Simulation summary

r²SCAN run on low-density amorphous InGaZnO4 (5.24 g/cm³), Ga atom (bonded to 4 O at 1.83 to 1.91 Å) (the higher in coupling of 2 such), defect-free, melt-quenched sample 7 (remark: such values missed their lab check; a learned potential made the glass) finished: C_Q (e²qQ/h) of ⁷¹Ga = 10.4 MHz, asymmetry parameter of the nuclear quadrupole interaction = 0.80